DFT results

Crystal; Symmetry; Theory; Net magnetic moment [μB per atom]
NiThGeSi; Cmcm; DFT-PBEsol; 0.00